{"formula": "orthorhombic MoSeTe", "sg": "Pnnm", "case": "two-dimensional crystal, 3 layers", "xc": "r²SCAN", "conduction band minimum below the vacuum level [eV]": 3.93}
{"formula": "NbW3", "sg": "Fm-3m", "case": "neutral Nb vacancy, 32-atom cell, W-rich", "xc": "HSE", "remark": "doubtful: it includes the strain energy of another functional's geometry", "E_form [eV]": 4.74}
{"formula": "trigonal Ga2AlSb3", "sg": "P31m", "case": "substitutional Bi on the Sb site (Bi_{Sb}) (next to 4 Ga), 1 in 18", "xc": "PBEsol0", "calculated largest energy gap near the Fermi level [eV]": 1.393, "calculated energy gap between occupied and unoccupied states [eV]": 1.393}
{"formula": "orthorhombic BiInSe3", "sg": "Pnma", "case": "(010) surface plane, 8.2 Å film", "xc": "r²SCAN", "valence band maximum below the vacuum level [eV]": 5.98}
{"formula": "tetragonal Cs2AlF5", "sg": "P4/mmm", "case": "substitutional Si on the Al site (Si_{Al}), 1 in 4", "xc": "N12", "substitutional energy [eV]": 4.28}
{"formula": "monoclinic V9Mo", "sg": "C2/m", "xc": "GGA-PBEsol", "DOS within ~0.2 eV of E_F [states/eV per atom]": 1.524}
{"formula": "rhombohedral BaSrBiAt", "sg": "R3m", "xc": "r²SCAN", "electron effective mass m* [m_0]": 0.18}
{"formula": "fluorite-type PtAl2", "xc": "LDA", "DOS within ~0.2 eV of E_F [states/eV per atom]": 0.396, "average v_F [10⁵ m/s]": 9.893}
{"formula": "monoclinic RhPd3Ge4", "sg": "Pm", "case": "neutral Ge vacancy (V_{Ge}) (site 2 of 4), 32-atom cell", "xc": "r²SCAN", "DOS within ~0.4 eV of E_F [states/eV per atom]": 0.332}
{"formula": "monoclinic CaSnBr4", "sg": "C2/m", "case": "neutral native Ca interstitial (Ca_{i}), 36-atom cell, from the pure elements", "xc": "r2SCAN+rVV10", "E_form [eV]": -2.08}
{"formula": "trigonal Ba3Zr2PbO9", "sg": "P-3m1", "xc": "mBEEF", "E_f [eV atom⁻¹]": -3.06}
{"formula": "orthorhombic Hf3InP", "sg": "Cmcm", "xc": "HSE", "DOS within ~0.4 eV of E_F [states/eV per atom]": 0.493}
{"formula": "hexagonal TiCrC2", "sg": "P6_3/mmc", "case": "substitutional Si on the C site (Si_{C}), 1 in 16", "xc": "r²SCAN", "lattice constant a [angstrom]": 2.975, "cell parameter along the c axis [angstrom]": 9.798, "average bond length at the dopant site (7 nearest neighbors) [angstrom]": 2.251, "atomic volume change ΔΩ/Ω_0 [%]": 3.725}
{"formula": "monoclinic Mo5Se8Te2", "sg": "Cm", "xc": "PET-MAD-S 1.6+D3(BJ) (machine-learned potential)", "remark": "without LO-TO splitting", "maximum zone-center phonon frequency (no LO-TO splitting) [cm-1]": 347}
{"formula": "hexagonal AuAg2", "sg": "P-62m", "xc": "GGA-PBEsol", "DOS within ~0.4 eV of E_F [states/eV per atom]": 0.273}
{"formula": "orthorhombic Cs2ZnSi", "sg": "Cmcm", "xc": "GGA-PBEsol", "atomic volume [A^3/atom]": 36.0}
{"formula": "orthorhombic K8NaLi3P4", "sg": "Imm2", "xc": "HSE", "remark": "doubtful: it includes the strain energy of another functional's geometry", "ΔH_mix relative to K2NaP (P63/mmc) and K2LiP (P63/mmc) [meV atom⁻¹]": 6.713}
{"formula": "tetragonal SrCoSi", "sg": "P4/nmm", "case": "(100) surface plane, 7.7 Å film", "xc": "GGA-PBEsol", "work function Φ [eV]": 3.07}
{"formula": "rhombohedral MoPd3", "sg": "R-3m", "case": "(11-20) surface plane, 11.0 Å film", "xc": "HSE", "work function Φ [eV]": 4.44}
{"formula": "Fe2CoPt2Ni", "sg": "P4mm", "case": "(110) surface, 5.6 Å film", "xc": "mTASK", "DOS within ~0.2 eV of E_F [states/eV per atom]": 0.687, "maximum site-projected spin moment [μ_B]": 3.637}
{"formula": "Rb3CoH6", "sg": "Fm-3m", "xc": "MACE-MPA-0 (machine-learned potential)", "v_L (polycrystal) [km/s]": 3.445, "transverse acoustic velocity v_T in polycrystalline form [km/s]": 1.887, "elastic Debye temperature θ_D [K]": 253.8}
{"formula": "tetragonal IrRhGa8Al2", "sg": "I422", "xc": "SCAN", "remark": "doubtful: it includes the strain energy of another functional's geometry", "ΔH_mix relative to IrGa4Al (I4/mcm) and RhGa4Al (I4/mcm) [meV atom⁻¹]": -1.423}
{"formula": "cubic Fe5Al8", "sg": "I-43m", "case": "substitutional Mo on the Al site (Mo_{Al}) (12-fold site), 1 in 16", "xc": "HSE", "DOS within ~0.4 eV of E_F [states/eV per atom]": 0.290, "spin polarisation near the Fermi level [%]": -23.36, "maximum site-projected spin moment [μ_B]": 2.730}
{"formula": "cubic LiAl3Cu12", "sg": "Im-3m", "xc": "GGA-PBEsol", "E_f [eV atom⁻¹]": -0.16}
{"formula": "monoclinic SnSi15", "sg": "Cm", "case": "neutral Si vacancy (V_{Si}) (site 11 of 15), 48-atom cell", "xc": "GGA-PBEsol", "maximum site-projected spin moment [μ_B]": 0.000}
{"formula": "rhombohedral Ba3La2Y2O9", "sg": "R3", "xc": "GGA-PBEsol", "atomic volume [A^3/atom]": 18.0}
{"formula": "orthorhombic Cs2PtCl2Br2", "sg": "Pmm2", "xc": "HSE", "lattice constant a [angstrom]": 4.866, "unit-cell edge length b [angstrom]": 7.691, "cell parameter along the c axis [angstrom]": 7.688}
{"formula": "tetragonal MgMo2Si2", "sg": "P4/mbm", "case": "substitutional Ti on the Mo site (Ti_{Mo}), 1 in 12", "xc": "GGA-PBEsol", "substitutional energy [eV]": -0.58}
{"formula": "trigonal In5AlN4As2", "sg": "P3m1", "case": "neutral As vacancy (V_{As}) (next to 4 In), 36-atom cell, from the pure elements", "xc": "GGA-PBEsol", "E_form [eV]": -1.12}
{"formula": "tetragonal Ni5GeS2", "sg": "I4/mmm", "xc": "rVV10", "atomic volume [A^3/atom]": 14.1}
{"formula": "MgBi2O4", "sg": "C2/m", "case": "(010) surface, 8.4 Å film", "xc": "TASK", "calculated E_g [eV]": 3.42}
{"formula": "tetragonal Cs2AgPbCl6", "sg": "I4/m", "xc": "r2SCAN+rVV10", "DOS within ~0.4 eV of E_F [states/eV per atom]": 0.158}